Simulation summary

cubic ZrCaF$_6$ in Fm$\bar{3}$m, #225 by r2SCAN, of the electrons alone, at long wavelengths → n 1.378, n$_{max}$ − n$_{min}$ 0.000
ScBrF$_2$ in P4/mmm, #123 by r2SCAN, of the electrons alone, at long wavelengths → n 1.711, n$_{max}$ − n$_{min}$ 0.359
LiSbSe$_2$ in Fd$\bar{3}$m, #227 by r2SCAN, of the electrons alone, at long wavelengths → n 3.494, n$_{max}$ − n$_{min}$ 0.000
NbBiSr$_2$O$_6$ in R3, #146 by r2SCAN, of the electrons alone, at long wavelengths → n 2.118, n$_{max}$ − n$_{min}$ 0.143
Sc$_2$MgO$_4$ in Imma, #74 by r2SCAN, of the electrons alone, at long wavelengths → n 1.950, n$_{max}$ − n$_{min}$ 0.032
chalcopyrite SnZnP$_2$ in I$\bar{4}$2d, #122 by r2SCAN, of the electrons alone, at long wavelengths → n 3.250, n$_{max}$ − n$_{min}$ 0.004
SrBaNF in R3m, #160 by r2SCAN, of the electrons alone, at long wavelengths → n 2.160, n$_{max}$ − n$_{min}$ 0.274
Rb$_3$Lu$_2$As$_3$O$_{12}$ in C2, #5 by r2SCAN, of the electrons alone, at long wavelengths → n 1.738, n$_{max}$ − n$_{min}$ 0.016